Simulation summary

According to r²SCAN, KHgTl in Pnma has a formation energy of -0.24 eV per atom. At the r²SCAN+rVV10 level, ZrBrCl in No. 11 shows a net magnetic moment of 0.00 μB per atom. At the r²SCAN level, SiAsH in No. 156 shows a calculated band gap of 2.38 eV. According to PBE+D3, Ca3Li2 in No. 166 has a formation energy of 0.03 eV per atom. According to r²SCAN, Mo4Al17S32 in No. 111 has a volume of 20.2 Å³ per atom. At the r²SCAN+U level, Co2LiF6 in No. 15 shows a density of 4.23 g/cm³ and an energy above competing phases of 21 meV/atom. According to r²SCAN, TiBaSe3 in No. 36 has a density of 5.31 g/cm³, an energy above competing phases of 3 meV/atom, a cohesive energy of 4.62 eV/atom and a states at Fermi level of 0.04 per eV per atom. According to r²SCAN, SnIn5Np2 in No. 55 has a calculated band gap of 0.00 eV. At the r²SCAN+D4 level, YOHSe in No. 186 shows a formation energy of -2.19 eV per atom. According to HSE, Cs2TeO4 in Pnma has a calculated least direct gap of 4.92 eV. According to r²SCAN+U, RuFeMg2O6 in No. 146 has a density of 4.89 g/cm³ and an energy above competing phases of 4 meV/atom. According to r²SCAN+rVV10, La2O2Se in No. 139 has a density of 6.34 g/cm³ and a cohesive energy of 6.80 eV/atom.